[TPSS] GeSi3O8 in P321, no. 150, ordered, space group P321, 12% unlike pairs (remark: doubtful: it includes the strain energy of another functional's geometry): ΔE relative to the P3 configuration = -5.410 meV atom⁻¹